Computed values

* one Ar atom on free-standing graphene with a four-atom hole (one C and its three neighbours): r²SCAN+rVV10 (remark: r2SCAN+rVV10 missed its lab check on the few such cases measured; assumes that the spin changes freely) diffusion barrier through the sheet, starting from the physisorption site 4.91 eV
* one NO molecule on free-standing nanoporous graphene (one C6 ring removed, 6 edge atoms each passivated by one H): rev-vdW-DF2 on r²SCAN+rVV10 geometries (remark: r2SCAN+rVV10 missed its lab check on the few such cases measured; a lower site may be missing; partly strain, at r2SCAN+rVV10's lattice constant) diffusion barrier through the sheet, starting from the physisorption site 1.39 eV